- Ba₅Bi₂O₂ (No. 123), Se-on-Bi substitution (Se_Bi) (12-fold site), 1 in every 8 substituted: GGA-PBEsol energy of substitution -0.77 eV
- (10-11) RhPt₄ surface (No. 166), 4.8 Å thin film: HSE E_vac − E_F 5.72 eV